First-principles data

Calculations on Mg_Hf in monoclinic HfO2 (P2_1/c) (net magnetization 2 μB (q = +2), 1 μB (q = +1)) with DFT-HSE06 (remark: the same atoms are lower as another defect; the host also self-traps holes; such energies were too low in their lab check) yield a vertical hole photoionization energy of the defect in charge state +2 of 1.39 eV.